crystal; system; method; remark; result
gaseous PbCl2; name: lead dichloride; B2GP-PLYP-D3(BJ)//ωB97X-D3(BJ); not checked against measurements; "first vertical ionization energy 10.41 eV; IP_ad 9.95 eV; vertical electron affinity 1.48 eV; EA (adiabatic) 1.74 eV; vertical detachment energy of the anion 1.90 eV"
gaseous Mo(Me-amd)2; name: bis(N,N'-dimethylacetamidinato)molybdenum; B2GP-PLYP-D3(BJ)//ωB97X-D3(BJ); not checked against measurements; "first vertical ionization energy 5.67 eV; IP_ad 5.34 eV"
gaseous Al(allyl)2; name: bis(allyl)aluminium; CCSD(T)//ωB97X-D3(BJ); not checked against measurements; "first vertical ionization energy 6.70 eV; IP_ad 5.86 eV; vertical electron affinity 0.96 eV; EA (adiabatic) 1.35 eV; vertical detachment energy of the anion 1.61 eV"
gaseous Cu(acac)(NCMe); name: (acetonitrile)(acetylacetonato)copper; r²SCAN-D4//ωB97X-D3(BJ); "not checked against measurements; the double hybrid and the other functionals disagree"; "first vertical ionization energy 6.61 eV; IP_ad 6.31 eV"
gaseous Ru(OH)3; name: trihydroxoruthenium; PBE0-D3(BJ)//ωB97X-D3(BJ); not checked against measurements; "first vertical ionization energy 8.68 eV; IP_ad 8.39 eV; vertical electron affinity 1.07 eV"
gaseous SeO2Cl; name: chlorodioxoselenium; ωB97M-V//ωB97X-D3(BJ); "not checked against measurements; spin-contaminated"; first vertical ionization energy 11.28 eV
gaseous SnMe(vinyl); name: methyl(vinyl)tin; ωB97M-V//ωB97X-D3(BJ); not checked against measurements; "first vertical ionization energy 8.04 eV; IP_ad 7.69 eV; vertical electron affinity 0.73 eV; EA (adiabatic) 0.86 eV; vertical detachment energy of the anion 0.90 eV"
gaseous CF3OCF3; name: bis(trifluoromethyl) ether; B2GP-PLYP-D3(BJ)//ωB97X-D3(BJ); -; "first vertical ionization energy 14.32 eV; IP_ad 13.02 eV"